RPA@r2SCAN gives In3Se (Imm2) a formation energy of -0.19 eV per atom.